First-principles data

formula & symmetry & case & method & average volume per atom [Å³/atom] \\
\hline
SiTi & #63 & - & OFR2 & 15 \\
Al$_{6}$RuZn$_{2}$ & #189 & - & r2SCAN & 15 \\
Al$_{3}$InN$_{5}$Sc & #160 & uniaxial [0001] strain of -2.4% & r2SCAN & 12 \\
CsLi$_{2}$NaTe$_{2}$ & #99 & - & r2SCAN & 33 \\